| formula | symmetry | method | remark | formation energy [eV per atom] |
|---|---|---|---|---|
| Li2Ba2Mg2O5 | P-3m1 | revTPSS | doubtful: it includes the strain energy of another functional's geometry | -2.17 |